Computed values

r2SCAN meta-GGA predicts that B on Ge's site next to a vacancy of Ge in zinc-blende SiGe [F-43m] (an ordered alloy, net spin 0 μB at charge -1 and 1 μB at charge -2, in a metastable form at charge -1) (remark: the same atoms are lower as another defect; the spin is unsure; the pair isn't bound at some charges; other motions may carry the capture; such barriers missed their lab check, and real ones can be far lower) has an Eb (Marcus), electron capture, q = -1 of 0.09 eV and a nonradiative hole capture barrier in the Marcus approximation, charge state -2 before capture of 0.21 eV.

r²SCAN+rVV10 on r²SCAN geometries predicts that the recoil ejection of Ga from the surface of bare In0.5Ga0.5As(110) (kick 50° from the outward normal at a random open azimuth to the Ga atom, which has 3 Ga-As bonds to the surface and lies 0.84 Å below the highest atom, 1.46 nm² cell at 0 K) (remark: not checked against measurements) has a ΔE for removal of neutral Ga to infinity (all atoms frozen) of 6.04 eV.

HSE06-D3(BJ)//r²SCAN+rVV10 gives the reaction N-H* + VO(OiPr)3 → N-VO(OiPr)2* + iPrOH (first ligand exchange) on β-Si3N4(0001) surface with 6.0 NH2/nm² and 6.0 NH/nm² (periodic surface cell, 1.50 nm²) (remark: r2SCAN+rVV10 missed its lab check on barriers) a surface reaction barrier from the adsorbed reactant, E_act of 1.15 eV, a TS energy vs. separated reactants of 0.14 eV, a reverse barrier from the adsorbed products of 0.90 eV and an overall energy barrier including desorption (largest rise from any state to a later one) of 1.15 eV.

transition-state theory with Eckart tunneling on ωB97M-V//ωB97X-D3(BJ) predicts that the homogeneous gas-phase protolytic reaction between WClF5 and HCl producing WCl2F4 and HF (remark: this method missed its lab check on rates) has a log₁₀ of the rate coefficient in cm³ molecule⁻¹ s⁻¹ at 100 °C in the high-pressure limit of -28.1, a log₁₀ of the rate coefficient in cm³ molecule⁻¹ s⁻¹ at 200 °C in the high-pressure limit of -25.0, a log₁₀ of the rate coefficient in cm³ molecule⁻¹ s⁻¹ at 300 °C in the high-pressure limit of -22.9 and a log₁₀ of the rate coefficient in cm³ molecule⁻¹ s⁻¹ at 400 °C in the high-pressure limit of -21.4.

DD-RSH-CAM predicts that the point defect Al_Ta in B-ditantalum pentoxide has an Al displacement from the ideal lattice site, charge state 0 of 0.29 Å.

harmonic transition-state theory on rev-vdW-DF2 predicts that the reaction CH3CH(CH2)OH* → CH3C(CH2)OH* + H* on W(110) (remark: this method missed its lab check on barriers) has a log10 of the forward rate constant in s⁻¹ at 200 °C of 11.3, a log10 of the forward rate constant in s⁻¹ at 300 °C of 11.4, a log10 of the forward rate constant in s⁻¹ at 400 °C of 11.6 and a log10 kb (s⁻¹ per site, unit coverages) at 300 °C of 4.7.

ωB97M-V//ωB97X-D3(BJ) predicts that the gas-phase dissociation Ta(CH2SiMe3)Cl4⁻ → Ta(CH2SiMe3)Cl3 + Cl⁻ (remark: not checked against measurements) has a dissociation energy at 0 K of 2.60 eV.

DFT (PBEsol) predicts that a single Co adatom at a densely packed step edge of Pt(100) (remark: the same calculation in r2SCAN+rVV10 missed its lab check on metal adatoms) has an adatom binding energy at the foot of the step, relative to the free atom (negative if bound) of -5.501 eV.

rev-vdW-DF2 predicts that the reaction Hf(CH3O)(MeCp)2(CH3)(NH3)* → Hf(CH3O)(MeCp)2(CH3)(NH2)* + H* on Hf/N-terminated HfN(100) (remark: this method missed its lab check; the barrier may be too low, as DFT didn't follow the whole path; the barrier may be far too high, as the path may not begin at the reactant's lowest pose) has an ETS − EIS, with the adsorbed reactant as initial state of 1.94 eV.

transition-state theory on HSE06-D3(BJ)//r²SCAN+rVV10 predicts that the reaction Al (second layer) + Ge (top layer) → Al (top layer) + Ge (second layer) (direct exchange between the top two layers; the two bonded atoms swap places directly, with no adatom or vacancy to help) on clean Si(001)-2×1, with its top layer of Ge (2.36 nm² cell) (remark: not checked against measurements; its electronic state is in doubt; the reference surface relaxed to a lower form) has a log10 k (k in s⁻¹) at 400 °C of 4.3, a log10 k (k in s⁻¹) at 600 °C of 6.5, a log10 k (k in s⁻¹) at 800 °C of 7.8 and a log10 k (k in s⁻¹) at 1000 °C of 8.8.

TASK on r²SCAN geometries gives bulk GaSb (F-43m) in which Se substitutes for 6.25% of the Sb (N_Se = 1.1×10²¹ cm⁻³) (periodic dopant array, charge state q = 0, cell fixed to the undoped r2SCAN+rVV10 lattice, no SOC) (remark: not checked against measurements; the sampled k-points may miss some valleys) a Fermi level referenced to the CBM in the charged, jellium-compensated undoped cell with as many conduction electrons of 0.682 eV.

HSE06 ΔSCF on r²SCAN+rVV10 geometries gives a Si atom (bonded to 3 C and Cl) of intact adsorbed SiMe3Cl on bare hexagonal La2O3(0001) surface (adsorbed at an areal density of 0.83/nm²) (remark: its lab check passed, but had no case like this; at best metastable, as a reacted form is lower; a little less sure, as it converged slowly) a Si 2p3/2 binding energy (referenced to the vacuum level of the adsorbate-free surface, calibrated to one measured line) of 106.50 eV.

r²SCAN ΔSCF predicts that an O atom (bonded to 3 Al at 1.73 to 1.90 Å; 2.8 Å from the defect's centre; 3.5 Å into the amorphous Al2O3 from the electrode's outer plane) at interstitial O (1.7 Å into the amorphous Al2O3 from the electrode's outer plane) in a stack of amorphous Al2O3 between TiN(001) electrodes with 5.2 more O per nm² (remark: atoms' shifts narrowly missed their lab check; one small model of the interface; the stack has a lower, rebuilt form; includes a wider rearrangement of the stack; atoms move off their sites; the shift's zero is unsure by a few tenths of an eV) has an O 1s XPS chemical shift from the mean binding energy 3–5.5 Å from the metal electrode in defect-free amorphous Al2O3 of -0.24 eV.

G0W0@ωB97X-D3(BJ)//ωB97X-D3(BJ) predicts that gaseous HOI (name: hypoiodous acid) has a binding energy of occupied level 1, counted from the highest, with levels of like energy grouped of 9.9 eV, a binding energy of occupied level 2, counted from the highest, with levels of like energy grouped of 10.3 eV, a binding energy of occupied level 3, counted from the highest, with levels of like energy grouped of 13.4 eV, a binding energy of occupied level 4, counted from the highest, with levels of like energy grouped of 13.9 eV and a binding energy of occupied level 5, counted from the highest, with levels of like energy grouped of 17.0 eV.

r²SCAN+rVV10 gives the reaction CH4(g) → CH3* + H* (dissociative adsorption; CH3 goes to the In adatom and H to the N rest atom) at an adatom and the nearest rest atom (bare In and bare N) on InN(000-1)-(2×2)-In_ad, clean surface (periodic surface cell, 1.30 nm²) a d(C–In) at the TS (bond formed) of 4.21 Å, a d(H–N) at the TS (bond formed) of 1.29 Å, a d(C–H) at the TS (bond cleaved) of 1.29 Å and a lower bound on the TS imaginary frequency of 1385 cm-1.

r2SCAN meta-GGA gives O at a vacancy of Ni near Ni on Al's site in Al3Ni2 [P-3m1, #164] (replacing a single Al atom at Wyckoff position 2d) (remark: another form has nearly the same energy) a distance of the O defect from the nearest ideal Ni lattice position of 1.15 Å.